Computed values

We ran r2SCAN on NiAl (CsCl structure) Σ3 (111)[1-10] STGB containing Al substituted for Ni (7.04 solute atoms per nm²) and found that its shortest Al-Ni distance is 2.37 Å, its shortest Al-Al distance is 2.69 Å, its Bader charge of the Al solute is 1.70 e and its expansion normal to the boundary, relative to the clean one is 0.54 Å.